DFT results

[HSE12s] Nb2V3Al in R-3m: B_0 = 193 GPa
[PET-OMat-S (machine-learned potential)] CdGaSbSe in R3m: B_0 = 42 GPa
[GGA-PBEsol] V3SnC2 in P63/mmc: B_0 = 198 GPa
[SevenNet-l3i5 (machine-learned potential)] LaNaOSe in P4/nmm: B_0 = 59 GPa
[PET-OMAD-S (machine-learned potential)] NbSi5Mo2Ru4 in I4/mmm: B_0 = 245 GPa
[MACE-MPA-0 (machine-learned potential)] SrMgSbH in P3m1: B_0 = 28 GPa
[GGA-PBEsol] MnInAl in Pmmm: B_0 = 96 GPa
[r²SCAN] Gd2MnNi2 in Immm: B_0 = 80 GPa
[LDA] Cs2CaI3Cl in Immm: B_0 = 19 GPa
[GGA-PBEsol] Nb3WNi2Al6 in R3m: B_0 = 178 GPa
[SevenNet-l3i5+D3(BJ) (machine-learned potential)] AgSnI3 in P1 (remark: doubtful: the cell is unstable against strain in DFT): B_0 = 20 GPa
[LDA] BAlPSb in R3m: B_0 = 93 GPa
[AM05] MnRuNiAl in F-43m: B_0 = 203 GPa
[BLYP+SOC] CuIn2PSe2 in I-4m2: B_0 = 45 GPa
[r²SCAN] Zn3SeTeS in Cc: B_0 = 63 GPa
[GGA-PBEsol] ordered Mg0.5Hg0.5O in C2/c: B_0 = 101 GPa